Computed values

| Compound | Symmetry | Method | Result |
|---|---|---|---|
| alpha-K3NiO2 | - | r²SCAN shifted to the HSE06 gap | n∞ 1.73; ε_inf 2.99; refractive index at a wavelength of 589 nm 1.77; birefringence in the long-wavelength limit 0.064; birefringence at 589 nm 0.076; Abbe number 22 |
| Zr2TaRu5Si2 | P4/mbm | r2SCAN | EFG tensor eigenvalue Vzz for Zr 3.83 ×10²¹ V/m²; quadrupole asymmetry parameter for zirconium 0.75; magnitude of e²qQ/h at the Zr site 16.3 MHz; highest nuclear quadrupole resonance frequency of zirconium 4.49 MHz; EFG tensor eigenvalue Vzz for Ta -1.40 ×10²¹ V/m²; quadrupole asymmetry parameter for tantalum 0.00 |
| Na4CdH6 | Cc | r²SCAN with spin–orbit coupling | VB spin splitting 17 meV; SOC-induced conduction-band spin splitting 0.00 meV |
| Sr2NiP2 | C2/m | r2SCAN | elastic tensor component C44 36.5 GPa; elastic tensor component C55 54.3 GPa; elastic tensor component C66 34.8 GPa; elastic tensor component C15 -5.0 GPa; elastic tensor component C25 6.3 GPa; elastic tensor component C35 -4.9 GPa |
| C23H28N2O5 | C2 | r²SCAN+rVV10 | shortest H–N bond length 1.02 Å; shortest C–H bond length 1.08 Å; shortest C–O bond length 1.21 Å; minimum C–C interatomic distance 1.39 Å |
| ZrCr6Ge6 | Amm2 | r2SCAN | magnetic moment per atom 0.0 μ_B/atom |
| Ca3Pt4Ga4 | I-43m | r2SCAN | modulus of rigidity (G) 32.1 GPa; E-modulus 87.3 GPa; lateral contraction ratio ν 0.36; mass per unit volume 8.58 g/cm³; bulk modulus (K) 103 GPa; universal elastic anisotropy index 0.09 |
| Ag2HgGeTe3Se | Cm | r²SCAN+rVV10 | elastic tensor component C44 16.6 GPa; elastic tensor component C55 20.5 GPa; elastic tensor component C66 8.3 GPa; elastic tensor component C15 -0.5 GPa; elastic tensor component C25 2.7 GPa; elastic tensor component C35 0.8 GPa |